Crystal, Space group, System, Theory, Remark, Effective mass of electrons [m_e]
Mg4Se2I3Br, Cm, -, rVV10, doubtful, 0.38
orthorhombic BeSiN2, Pna21, -0.5% equibiaxial strain in (010), TASK, -, 0.45
CaSe, Pm-3m, -, GLLB-SC, -, 0.47
NbCs3O4, Imm2, +0.75% equibiaxial strain in (001), r²SCAN, -, 0.55